Calculated properties

1. As1 Ga1 In1 P1 (11-20) (space group R3m), 6.1 Å film: DFT-HSE06 calculated band gap 0.93 eV
2. Bi4 Ge1 Sn1 Te8 (space group C2/m): HSE06@PBE calculated band gap 0.69 eV
3. As1 In5 P4 (100) (space group Imm2), 8.5 Å film: DFT-PBE calculated band gap 1.12 eV
4. carbon (space group R-3m): rev-vdW-DF2 calculated band gap 0.00 eV; vs experiment: C (diamond, Fd-3m): band gap = 5.47 eV (undoped)
5. α-thorium silicate: r2SCAN+SOC calculated band gap 5.62 eV
6. cuprite cuprous oxide (111), 4.9 Å film: DFT-PBEsol calculated band gap 0.77 eV; vs experiment: bulk Cu2O (Pn-3m): band gap = 2.0 eV (bulk)
7. Mo3 O12 W1 (space group Amm2): r2SCAN+rVV10 calculated band gap 0.40 eV
8. La3 Nb2 O14 Y3 (space group C2): PBE0@PBE calculated band gap 5.53 eV